Calculated properties

* gallium phosphide GaP, P on the Ga site, charge -1, spin 1/2, about C3v symmetry, nucleus: P with 3 Ga at 2.32 Å, 3.2 Å from the atom with the most spin: PBEsol on HSE06 geometries (remark: the isotropic part lacks core polarization; in a test radical the isotropic part was over 25% off the all-electron value) isotropic ³¹P hyperfine coupling a 22.9 MHz, axial ³¹P hyperfine coupling b (A∥ = a + 2b) 6.57 MHz
* zinc-blende InP (F-43m), S on P's site next to a vacancy of In, charge 0, spin 1, about Cs symmetry, nucleus: P with 3 In at 2.55 to 2.56 Å, with the most spin, mean of 2 alike: HSE (remark: the ground state is unsure; the isotropic part lacks core polarization) isotropic ³¹P hyperfine coupling a 129 MHz, axial ³¹P hyperfine coupling b (A∥ = a + 2b) 120 MHz